{"compound": "I4/mmm In (001)/Fm-3m MgS (100)", "method": "r2SCAN+rVV10", "closest atomic contact across the interface [Å]": 3.37, "interfacial dipole [eV]": 0.268}
{"compound": "Pmmn Cu3Al (021)/P-3m1 MgI2 (0001)", "method": "r2SCAN+rVV10", "closest atomic contact across the interface [Å]": 3.11, "interfacial dipole [eV]": 0.701}